Simulation summary

Within DFT (r2SCAN), a neutral vacancy on the sulfur sublattice in MgGeCS (Pmm2) (relative to the pure elements, supercell of 32 atoms) is found to have a formation energy of 2.92 eV.

A neutral Sb vacancy in Li2TaSbO6 (R3) (40-atom cell, from the pure elements) was studied in AM05 (remark: doubtful: it includes the strain energy of another functional's geometry), where its formation energy equals 12.11 eV.

Within DFT-PBE, a neutral Ir-on-Ti antisite in TiIrO4 (Cmmm) (24-atom cell, from the pure elements) (remark: doubtful: it includes the strain energy of another functional's geometry) is found to have a formation energy of 6.27 eV.

Within DFT-PBE, a neutral interstitial lithium atom in ZrPtSi (F-43m) (relative to the pure elements, supercell of 24 atoms) (remark: doubtful: it includes the strain energy of another functional's geometry) is found to have a formation energy of 0.85 eV.